Simulation summary

Q: What does r2SCAN+rVV10 give for vacancy-compensated 12.5 cation% Al-doped ZrO2 in the polar Pca21 structure (3.12% of O sites vacant, layer-by-layer dopant filling of adjoining cation planes stacked along a) (no applied stress or strain, modeled with a Zr28Al4O62 cell) (remark: the polar phase is strongly distorted)?
A: The mean Bader charge of Zr is 2.69 e.

Task: estimate the r2SCAN+rVV10 result for t-phase Hf0.75Zr0.25O2 (P42/nmc) with 6.25% La (cation-site basis) and 1.56% compensating O vacancies (O-site basis) (zero external stress, random alloy modelled by one Hf23Zr7La2O63 SQS) (remark: the tetragonal cell is distorted, and is tetragonal only on average).
Answer: mean Bader charge of Zr 2.69 e